Computed values

Task: estimate the GFN1-xTB (tight binding) result for Al₇InP₈ [No. 164] (remark: doubtful: it includes the strain energy of another functional's geometry).
Answer: mixing energy relative to AlP and InP in the P63/mmc structure -82.39 meV atom⁻¹

Task: estimate the MS1 result for Al₃In₅P₈ [No. 12] (remark: doubtful: it includes the strain energy of another functional's geometry).
Answer: mixing energy relative to AlP and InP in the P63/mmc structure 53.02 meV atom⁻¹